At the r2SCAN ΔSCF on r2SCAN+rVV10 geometries level, a Br atom (bonded to Si) of intact adsorbed SiBr4 on bare Rh(111) (coverage 1.01 per nm²) (remark: not checked against measurements; at best metastable, as a reacted form is lower) shows a Br 3d5/2 BE shift, initial-state part (adsorbate-free surface WF added, reference: Br bonded to Si in gas-phase SiBr4) of 1.24 eV.

At the r2SCAN ΔSCF on r2SCAN+rVV10 geometries level, a Br atom (bonded to Br) of intact adsorbed Br2 on pristine (0001) facet of α-phase Al2O3 (coverage 0.73 per nm²) (remark: not checked against measurements) shows an initial-state term of ΔEB(Br 3d5/2) relative to Br bonded to Br in gaseous Br2 of -0.58 eV.